First-principles data

## Mg2PBr (P-6m2)
PBEsol results
remark: doubtful
mean electronic dielectric constant ε∞: 6.072
isotropically averaged refractive index n(λ → ∞): 2.464

## ordered Mg0.25Cd0.25Zn0.5O (P3m1, #156)
PBEsol results
a-axis length: 3.309 Å
cell length c: 10.86 Å

## CeO2 (I41/amd, #141), neutral Ce vacancy, cell size N_atoms = 30
r²SCAN+D3(BJ)-ATM results
remark: doubtful: the moment doesn't fit the electron count, so bands are partly filled on this k-mesh
net spin magnetisation per cell: 3.867 μ_B
max. atomic spin moment ms: 0.308 μ_B

## YSc3In2N6 (Pmmm, #47)
PBEsol results
V/N: 12.2 Å^3/atom

## SnF4 (I4/mmm, #139), freestanding sheet, 1 ML
LDA results
EA: 6.76 eV

## Fe9Co7 (Pm-3m), Al substituting for Co (site 3 of 3), 1 in 14
PBE results
a-axis length: 5.714 Å
⟨d⟩ from the doped site to its 8 NNs: 2.517 Å
ΔV/V (per-atom volumes): 0.360 %

## Zr2SnPtS8 (C2/m)
r²SCAN+D3(BJ) results
me*: 0.53 mₑ

## Pb4SnSe3Te2 (R3m, #160)
r²SCAN+rVV10 results
remark: doubtful
hole eff. mass (directional harmonic avg.): 0.125 mₑ